{"formula": "wurtzite aluminium nitride", "sg": "P6₃mc", "case": "carbon-zirconium pair (CN–ZrAl), charge +1, spin 1/2, about C3v symmetry, nucleus: Al with 4 N at 1.89 Å, 4.26 Å from the atom with the most spin, mean of 6 alike", "xc": "DD-PBE0 on HSE06 geometries", "quadrupole coupling eQVzz/h of ²⁷Al [MHz]": 1.09, "net spin on the atom (in its Voronoi cell) [electrons]": 0.002}
{"formula": "theta-aluminium oxide", "case": "gallium-magnesium pair (GaAl–MgAl), charge 0, spin 1/2, on the Al site with 4 O at a mean 1.77 Å and the Al site with 6 O at a mean 1.93 Å, about C1 symmetry, nucleus: Al with 6 O at 1.87 to 1.97 Å, 1.97 Å from the atom with the most spin", "xc": "PBEsol on HSE06 geometries", "remark": "HSE06, which gave the structure, may spread the hole too far", "quadrupole coupling eQVzz/h of ²⁷Al [MHz]": 3.47, "net spin on the atom (in its Voronoi cell) [electrons]": -0.004}